Simulation summary

We ran r²SCAN+rVV10 on Cu₂HgSe₂SiTe₂ (Fmm2) and found that its average volume per atom is 24.9 Å^3/atom.

We ran r²SCAN+rVV10 on CHf₂N₄ (P-3m1) and found that its ρ is 8.27 g/cc, its signed distance to the hull of all other phases (positive above) is -36 meV atom⁻¹ and its energy of cohesion is 7.09 eV per atom.

When the Ti-Cu-In compound Ti₂CuIn (I4/mmm) is calculated with r2SCAN meta-GGA, the average volume per atom is 16.6 Å^3/atom.

We ran r²SCAN, on the structure from HSE06 on Ga₂GeSe (I-42d) and found that its high-frequency dielectric constant calculated with r2SCAN is 12.51.

We ran HSE06 hybrid DFT on TmRuPO (P4/nmm) and found that its average volume per atom is 15.0 Å^3/atom.

We ran r2SCAN meta-GGA on the gadolinium boride GdB (Cmcm) and found that its shear modulus is 39 GPa and its Young's modulus of elasticity is 97 GPa.

When a (10-11)-oriented surface of gallium selenide Ga₃Se (R-3m) is calculated with r²SCAN+rVV10, the WF is 4.43 eV.

We ran a calculation of effective masses (r²SCAN on HSE06's structure, without spin-orbit coupling) on zircon lutetium orthovanadate and found that its splitting between the spin-up and spin-down conduction band minima is 0.00 eV, its energy separation to the next conduction band at the CBM is 0.60 eV, its minimum splitting between the top two valence bands near the VBM is 0.05 eV, its effective hole mass mh* along the direction of smallest mass is 4.84 mₑ, its largest principal effective mass of holes is 8.41 mₑ and its splitting between the spin-up and spin-down valence band maxima is 0.00 eV.